DFT results

compound & space group & system & theory & remark & result \\
\hline
atomic F adsorbed on α-quartz SiO2(0001) with 9.7 geminal silanols per nm² & - & at an adsorbate coverage of 0.70 per square nanometre & rev-vdW-DF2//r2SCAN+rVV10 & the same calculation in r2SCAN+rVV10 missed its lab check; a bond of the surface opens & adsorption energy (negative if bound) -1.16 eV; adsorption energy (against half a free F2 molecule) 0.01 eV \\
amorphous-phase InGaZnO₄ & - & O atom (bonded to 1 Ga and 2 Zn; to 1 In, 1 Ga and 2 Zn without the defect; 3.58 Å from the defect) at interstitial H (charge -1; as H on metal; nearest metals Zn at 1.7 Å, Zn at 1.8 Å, Ga at 3.0 Å, Ga at 3.0 Å and Zn at 3.2 Å) & HSE06 on r2SCAN geometries & such values missed their lab check; a learned potential made the glass; usually not the lowest form at this charge; the sign means little, as η is near 1 & quadrupole coupling C_Q of ¹⁷O -2.53 MHz \\
clean (0001) face of Al₂O₃ in the alpha phase & - & surface Al atom (bonded to 3 O, and to C of the adsorbate; 0.4 Å above the adsorbate-free surface's top heavy atom) beside reacted GaEt3 (split into C4H10Ga (on Al and O) and C2H5 (on Al)), surface concentration Γ = 0.73 nm⁻² & PBEsol ΔSCF on r2SCAN+rVV10 geometries & its lab check passed, but had no case like this; its calibration, in a metal, may not carry over; other products may be lower & core-level Al 2p3/2 binding energy (from the vacuum level of the adsorbate-free surface, calibrated to one measured line) 78.48 eV \\
decomposition of N₂H₄* to NH₂NH* + H* on the (0001) surface of ruthenium precovered with ethylbenzene at 1.3 molecules per square nanometer & - & 1.59 nm² cell, PhEt: ethylbenzene & r2SCAN+rVV10//rev-vdW-DF2 & the same calculation in rev-vdW-DF2 missed its lab check on clean surfaces' barriers; any barrier to entering the layer is left out & energy of the transition state relative to the gas-phase reactant -0.60 eV \\
clean (111) facet of Cu & - & reaction [CH3S]* + Ru(EtCp)2 → EtCp* + [CH3S]Ru(EtCp)* (Ru(EtCp)2 = bis(ethylcyclopentadienyl)ruthenium) at a full inhibitor layer of methanethiol (bound by MeSH → CH3S* + ½ H2; 6.1 per nm²), surface cell area 1.48 nm² & r2SCAN+rVV10 & not checked against measurements; a lower path may exist; from a constrained structure, not a true saddle & transition-state energy (relative to the separated reactants) 1.43 eV; activation barrier (from the adsorbed state) 2.18 eV \\
monoclinic HfZrO₄ & Pc & Si-F pair (Si(Hf)–F(O)), polar orthorhombic phase, Hf and Zr in alternate (001) planes, charge +1, on the O site with 2 Hf at 2.04 to 2.13 Å and 1 Zr at 2.17 Å, atom: Si with 4 O at 1.62 to 1.71 Å and 1 Zr at 2.93 Å, part of the defect & r2SCAN ΔSCF & such values missed their lab check; the frozen core may make Si's shifts 10 to 20% too large & core-level Si 2p binding-energy shift (relative to Si on Hf's site at charge 0) 0.06 eV; initial-state part of the Si 2p shift (relative to Si on Hf's site at charge 0) 0.05 eV; final-state (screening) part of the Si 2p shift (relative to Si on Hf's site at charge 0) 0.01 eV \\
gas-phase reaction AuCl(PH3) → AuCl + PH3 & - & - & PBE0-D3(BJ) & - & Au-P distance to the leaving ligand in the reactant 2.207 Å; total Wiberg-Mayer bond order to the leaving ligand 0.63; relaxed force constant of the bond that breaks 236 N/m; Bader charge on the leaving ligand in the reactant 0.40 e; electronic dissociation energy to unrelaxed fragments 249 kJ/mol \\
oxygen-deficient Pb-doped rutile TiO₂ (1 Ti-site Pb and 1 O vacancy in 16 f.u.) & - & lowest-energy configuration found, relaxed to zero stress, space group Cm, parent rutile axes with a ≤ b & LDA & not checked against measurements; the rutile cell is partly reconstructed; the rutile cell can't hold a distortion that may lower it; the cell is polar, so this may be a frozen ferroelectric's response; undoped rutile TiO2 comes out much too soft; includes local shifts around the defects & ionic polarization from formal charges 11.4 μC/cm² \\
In-Ga-Zn oxide (amorphous, 2:1:3 metal atomic ratio) & - & Zn atom (bonded to 4 O at 1.95 to 2.06 Å) (the higher in coupling of 2 such), defect-free, melt-quenched sample 1 & HSE06 on r2SCAN geometries & such values missed their lab check; a learned potential made the glass & quadrupole coupling C_Q of ⁶⁷Zn 26.9 MHz \\
aqueous oxidation of the Si-Ge bond of SiH2(GeH3)-GeH3 (a cluster model of SiGe) by peracetic acid with HF & - & extra explicit H2O: 3, etchant: 1 M and preassociated, oxidation: single-step & ωB97M-V/C-PCM//B3LYP-D4 & this method missed its lab check; ωB97M-V's barriers for Ge and SiGe are far above those from measured etch rates & Gibbs energy barrier at 25 °C (largest rise from the reactants or any minimum reached first) 129.3 kJ/mol; log10 of the Eyring rate per bond in s⁻¹ (25 °C, 1 mol/L of preassociated etchant) -9.9 \\
the reaction Ir(EtCp)* + O* → Ir* + cyclo[C(CH2CH3)(O)CHCHCHCH]* on Ir(211) & - & - & r2SCAN+rVV10//rev-vdW-DF2 & the same calculation in rev-vdW-DF2 missed its lab check; the saddle is only one stage's, and another may be higher; DFT didn't follow the whole path & activation barrier from the separately adsorbed reactants 2.98 eV \\
Mo(NH₂)I₂* decomposition to Mo(NH)I₂* + H* over Mo/N-terminated β-Mo₂N(001) & - & - & r2SCAN+rVV10//rev-vdW-DF2 & the same calculation in rev-vdW-DF2 missed its lab check; the program warned about an electronic state & activation barrier from the adsorbed reactant 1.49 eV \\
Si(001)-2x1:H containing one surface Sb atom, placed at the closest like site that is not a bonded neighbour of the reaction site & - & reaction H* + H* → H2(g) (recombinative desorption) at the two atoms of one dimer (Si-H and Si-H), Sb not H-terminated, 2.36 nm² slab cell & HSE06-D3(BJ)//r2SCAN+rVV10 & r2SCAN+rVV10 missed its lab check on barriers & activation barrier 2.64 eV; reverse barrier (from the adsorbed products) 0.53 eV \\
gas-phase reaction LiBr → Li + Br & - & - & CCSD(T)//PBE0-D3(BJ) & not checked against measurements & bond dissociation enthalpy at 298 K 407.3 kJ/mol \\
O-vacancy defect near the interface of an amorphous ZrO₂ film on amorphous Al₂O₃ & - & interface 2, depth 3.1 Å into a-Al₂O₃, 3 aluminum neighbors & HSE06 & one site in one model; a metastable level; the defect moves or rebonds away from this site; not converged with the cell's size; a lower structure may be missing; this method missed its lab check; includes rebonding & vertical level above valence band of amorphous ZrO2 (charge +1 to +2) 1.69 eV; mass-weighted displacement ΔQ between the charge states (+2/+1) 10.1 amu^½ Å \\
a-Si₃N₄ with 4.3 NH₂/nm² and 4.3 NH/nm² & - & F atom (in HF, which has no bond to the surface; bonded to H; accepting an H bond from N, donating an H bond to F) of reacted NF3 (split into N2 (with N from the slab, with no bond to the surface), 2 × F (on Si) and HF (with H from the slab, with no bond to the surface)), surface concentration Γ = 0.86 nm⁻² & HSE06 ΔSCF on r2SCAN+rVV10 geometries & its lab check passed, but had no case like this; one small patch, and a learned potential made the glass; the surface is metastable, as it has a lower form; other products may be lower & core-level F 1s binding energy (from the vacuum level of the adsorbate-free surface, calibrated to one measured line) 690.23 eV \\
cubic Mo & Im-3m & uniaxial tension along [100] superimposed on a constant hydrostatic pressure of 8 GPa, other stress components relaxed, stress and strain relative to the hydrostatic state & r²SCAN & - & distance between the Mo-Mo neighbours that the load stretches most (at 0% tensile strain) 3.122 Å; distance between the Mo-Mo neighbours that the load stretches most (at 1% tensile strain) 3.153 Å; distance between the Mo-Mo neighbours that the load stretches most (at 2.5% tensile strain) 3.200 Å; distance between the Mo-Mo neighbours that the load stretches most (at 5% tensile strain) 3.278 Å; distance between the Mo-Mo neighbours that the load stretches most (at 7.5% tensile strain) 3.356 Å; distance between the Mo-Mo neighbours that the load stretches most (at 10% tensile strain) 3.434 Å \\
gas-phase reaction GeH3Br → GeH3 + Br & - & - & a collision-limit estimate on r2SCAN-D4//PBE0-D3(BJ) & not checked against measurements & log10 of an upper bound on the high-pressure rate constant in s⁻¹ (200 °C) -20.7; log10 of an upper bound on the high-pressure rate constant in s⁻¹ (300 °C) -14.2; log10 of an upper bound on the high-pressure rate constant in s⁻¹ (400 °C) -9.7 \\
an isolated pair of neutral Ne and Rh atoms & - & lowest electronic state found, spin-unrestricted & scalar-relativistic ωB97M-V & unlike r2SCAN's & net number of unpaired spins (2 Å apart) 1; net number of unpaired spins (2.2 Å apart) 1; net number of unpaired spins (2.4 Å apart) 1; net number of unpaired spins (2.8 Å apart) 1 \\
single sodium adatom on suspended monolayer PtSe₂ (1T polytype) without defects & - & - & r2SCAN+rVV10 & not checked against measurements & barrier to pass through the sheet from where it lands 4.14 eV \\
gas-phase reaction CH3C(CH2)OH → CH3C(CH2)O + H & - & - & r2SCAN-D4//PBE0-D3(BJ) & - & reaction enthalpy at 298 K 331.2 kJ/mol \\
the gas-phase ligand exchange WOCl4 + AlH3 → WH(O)Cl3 + AlH2Cl & - & - & PBE0-D3(BJ)//ωB97X-D3(BJ) (ωB97X-V for some structures) & not checked against measurements & transition-state enthalpy at 298 K (relative to the separated reactants, singlet path, step 2 of 2) -81.2 kJ/mol \\
OH-terminated amorphous TiO₂ (4.1 OH nm⁻²) & - & butylphosphonic acid adsorbed, surface cell area 1.46 nm² & ωB97M-V//r2SCAN+rVV10 & not checked against measurements; one patch of a glass that a learned potential made & molecular adsorption energy (negative if bound) -2.18 eV \\
one Ti atom on free-standing graphene with a 555-777 divacancy & - & - & RPBE on r2SCAN+rVV10 geometries & the same calculation in r2SCAN+rVV10 missed its lab check & binding energy (at its deepest site, against the free atom, positive if bound) 3.17 eV; energy relative to the free atom (at the transition state for passing through) 0.79 eV; energy relative to an adatom on the pristine sheet (at its deepest site) -2.04 eV; energy relative to an adatom on the pristine sheet (at the transition state for passing through) 1.92 eV \\
the gas-phase reaction CH3CH2NHCH3 → CH3NH2 + C2H4 & - & - & rev-vdW-DF2//PBE0-D3(BJ) & the same calculation in ωB97M-V missed its lab check on main-group barriers & activation enthalpy at 298 K (one step) 249.7 kJ/mol \\
TiN & Fm-3m & I trapped at a vacancy of Ti, I next to 6 N and 4 Ti & r2SCAN+rVV10 on rescaled r2SCAN geometries & not checked against measurements; the small cell strains the interstitial, raising its energy & binding energy of interstitial I to the vacancy (positive if they attract, without zero-point energy) 5.04 eV; binding energy of interstitial I to the vacancy (positive if they attract, with zero-point energy from r2SCAN) 5.05 eV \\
In-Ga-Zn oxide (amorphous, 10:1:1 metal atomic ratio) & - & Ga atom (neighbours O at 1.78, 1.80 and 1.86 Å; nearest metal Zn at 3.01 Å; 1.8 Å from the defect) at an O vacancy (charge +1; the missing O was bonded to 2 Ga and 1 Zn; nearest metals Ga at 1.8 Å, Ga at 1.9 Å, Zn at 2.1 Å, Ga at 3.2 Å and In at 3.5 Å) & LAK on r2SCAN geometries & not checked against measurements; a learned potential made the glass; it may ionize in a larger cell; the isotropic part lacks core polarization; this form is never the stable one in HSE06 & isotropic ⁶⁹Ga hyperfine coupling 601 MHz; principal ⁶⁹Ga hyperfine value (smallest in size) 560 MHz; principal ⁶⁹Ga hyperfine value (middle in size) 562 MHz; principal ⁶⁹Ga hyperfine value (largest in size) 681 MHz \\
TaN(10-11) surface reaction (CH₃)₃CNH₂* → (CH₃)₃CNH* + H* (ε phase, N-terminated slab) & - & - & harmonic transition-state theory on optB88-vdW//rev-vdW-DF2 & the same calculation in rev-vdW-DF2 missed its lab check on barriers & log10 of the forward rate constant in s⁻¹ (200 °C) 5.7; log10 of the forward rate constant in s⁻¹ (300 °C) 7.0; log10 of the forward rate constant in s⁻¹ (400 °C) 7.9; log10 of the backward rate constant in s⁻¹ (300 °C, per site at unit coverages) -3.6; log10 of the reaction probability per collision from the gas (300 °C) 0.0 \\
Cl-terminated Si(001)-(2×1) with rebonded SB steps & - & reaction Ge2H6(g) + Cl* → GeH3* + GeH3Cl(g) (exchange with a surface group; the two bonds swap partners) at a surface Si atom that is rebonded to a step, 4.73 nm² supercell & transition-state theory on HSE06-D3(BJ)//r2SCAN+rVV10 & not checked against measurements & log10 of the rate constant of crossing the barrier in s⁻¹ (from the adsorbed state, 800 °C) 1.9; log10 of the rate constant of crossing the barrier in s⁻¹ (from the adsorbed state, 1000 °C) 3.5 \\
pristine Si–O bond near the a-SiO₂/a-InGaZnO₄ interface (structural model 2) & - & 0.8 Å into the amorphous SiO2 from interface 2, total charge 0, reaction: Si-O + H2O → Si-OH + H-O & r2SCAN+rVV10 & one path at one site in one model; an end point may not be fully relaxed; more than one step, with one saddle converged; not checked against measurements & energy of the transition state relative to the neutral site alone and H2O in the gas 0.59 eV \\
gas-phase reaction P(OMe)3 → PH(OMe)2 + HCHO & - & - & transition-state theory on CCSD(T)//PBE0-D3(BJ) & not checked against measurements & log10 of the high-pressure rate constant in s⁻¹ (200 °C) -18.4; log10 of the high-pressure rate constant in s⁻¹ (300 °C) -12.9; log10 of the high-pressure rate constant in s⁻¹ (400 °C) -9.0 \\
In-Ga-Zn oxide (amorphous, 3:1:1 metal atomic ratio) & - & O atom (bonded to 2 In and 1 Ga; 2.41 Å from the defect) at interstitial H (charge -1; as a hydroxyl; nearest metals Ga at 2.3 Å, In at 2.5 Å, In at 2.5 Å, In at 2.8 Å and Ga at 2.9 Å) & LAK on r2SCAN geometries & such values missed their lab check; a learned potential made the glass; it may ionize in a larger cell; metals trap two of the electrons, and in HSE06 such forms are almost never as stable as charge +1; includes a lasting rearrangement of the glass; the sign means little, as η is near 1 & quadrupole coupling C_Q of ¹⁷O -4.81 MHz \\